Simulation summary

amorphous-phase InGaZnO<sub>4</sub>, O atom (bonded to 2 In, 1 Ga and 1 Zn; 3.33 Å from the defect) at an O vacancy (charge +2; the missing O was bonded to 3 In and 1 Ga; nearest metals In at 2.2 Å, Ga at 2.4 Å, In at 2.4 Å, In at 2.6 Å and Ga at 3.4 Å) by DFT (r2SCAN) (remark: such values missed their lab check; a learned potential made the glass) → oxygen-17 quadrupolar coupling C_Q -1.67 MHz, quadrupolar asymmetry 0.88